Computed values

Within HSE06 at r²SCAN's lattice, a P–vacancy defect pair ($\mathrm{P_{Si}}$–$\mathrm{V_{Si}}$) in alpha-quartz SiO$_{2}$ [#154] (charge -3, C1 symmetry, local vibrational mode: the 2nd highest of 2 found about its light atoms, mainly a stretch of O-P, in a phonon gap) (remark: its lab check passed, but had no case like this; further local modes may be missing) is found to have a vibrational frequency in the harmonic approximation of 983 cm^-1. Cu(CH3N(CH3)CH2C(CH3)O) adsorbed on Cu(111) was studied in rev-vdW-DF2, where its shortest bond between an Cu atom of the adsorbate and an Cu atom of the surface equals 2.40 Å, its longest C–C bond in the adsorbed species equals 1.52 Å, its d(C–O) in the adsorbate equals 1.23 Å, its d(Cu–N) in the adsorbate equals 2.11 Å and its longest C-N bond length in the adsorbate equals 1.48 Å. An In atom (with a share of the trapped electrons; neighbours O at 2.10, 2.10, 2.12 and 2.13 Å; nearest metal In at 2.93 Å; 2.44 Å from the defect) at an O vacancy (charge 0; the missing O was bonded to 2 In and 1 Ga; nearest metals In at 2.0 Å, In at 2.4 Å, Ga at 2.6 Å, Zn at 3.1 Å and In at 3.8 Å) in amorphous indium gallium zinc oxide with an atomic ratio of In:Ga:Zn = 1:1:2 was studied in r2SCAN (remark: not checked against measurements; a learned potential made the glass; with the core hole its sign may differ), where its initial-state contribution to the In 1s binding energy shift from the average over In atoms in the defect-free film equals -0.23 eV and its initial-state chemical shift of the In 1s XPS binding energy from the same atom's defect-free value equals 0.27 eV. A Zn atom (with a share of the trapped electrons; neighbours O at 1.94, 1.99 and 2.17 Å; nearest metal In at 2.54 Å; 3.84 Å from the defect) at interstitial H (charge -1; as a hydroxyl; nearest metals Zn at 2.4 Å, In at 2.5 Å, Zn at 2.7 Å, Zn at 2.7 Å and In at 2.9 Å) in amorphous indium gallium zinc oxide with an atomic ratio of In:Ga:Zn = 2:1:2 was studied in r2SCAN (remark: such values missed their lab check; a learned potential made the glass; metals trap two of the electrons, and in HSE06 such forms are almost never as stable as charge +1; includes a lasting rearrangement of the glass), where its ⁶⁷Zn quadrupole coupling C_Q (eQV_zz/h) equals -22.0 MHz and its quadrupole asymmetry parameter η equals 0.83. Within RPBE//rev-vdW-DF2, the step in which adsorbed Al(CH$_{3}$)$_{2}$Cl$_{2}$ and adsorbed Ir(CO)$_{3}$ react to give adsorbed Ir(CH$_{3}$)(CO)$_{3}$ and adsorbed Al(CH$_{3}$)Cl$_{2}$ on Al/Ir-terminated IrAl(110) (remark: further bonds break past the saddle) is found to have an E$_{act}$ vs. separately adsorbed reactants of 1.14 eV. The band of the Ge-H stretch of GeH bonded to three Ge (4 modes per cell) at the reacting site before the step Ge-H* + Hf(NMe2)4 → Ge-Hf(NMe2)3* + HNMe2 on H-terminated Ge(100)-(2×1) (one H per dimer atom) (cell area 1.3 nm²) was studied in r²SCAN+rVV10, where its d$_{avg}$ of the bonds involved in the stretching mode equals 1.541 Å and its axial component of the bond's Cartesian interatomic force constant equals 15.0 eV/Å². Within HSE06, a Hf atom (bonded to 7 O at 2.02 to 2.25 Å; 6.4 Å into the orthorhombic Hf0.5Zr0.5O2 from the interface) in a stack of orthorhombic Hf0.5Zr0.5O2(100) on amorphous SiO2 (remark: one small model of the interface; the alloy is an ordered stand-in) is found to have a ground-state IAO charge of Hf of 1.55 e. Within PBEsol ΔSCF on r²SCAN+rVV10 geometries, a surface Al atom (bonded to 3 O and H; 0.4 Å above the adsorbate-free surface's top heavy atom) beside intact adsorbed SiH2I2 on bare, unpassivated (0001) surface of the α polymorph of Al$_{2}$O$_{3}$ (surface concentration Γ = 0.73 nm⁻²) (remark: its lab check passed, but had no case like this; its calibration, in a metal, may not carry over; at best metastable, as a reacted form is lower) is found to have an Al 2p3/2 core ionization energy (relative to the vacuum level of the surface with no adsorbate, calibrated using one experimental peak) of 79.00 eV.